Compound; Space group; Case; Method; Remark; Share of the mode's kinetic energy (on a nearby C); Share of the mode's kinetic energy (on the defect's C); Share of the mode's kinetic energy (on a C 1.51 Å from the defect's C); Share of the mode's kinetic energy (on a Si 1.71 Å from the defect's N); Share of the mode's kinetic energy (on a C 1.45 Å from the defect's N)
4H-SiC; P63mc; complex of the C self-interstitial and the N interstitial, 4H polytype, charge -1, C1 symmetry, local vibrational mode: the 4th highest of 7; r2SCAN meta-GGA; may lie within the host's longitudinal optical band; 0.40; 0.16; 0.09; 0.08; 0.02